monoclinic SrCa6Ag2 intermetallic [C2/m, #12], (001) slab, terminated by half a plane of Sr, with Ca beneath | r²SCAN | E_vac − EF: 2.61 eV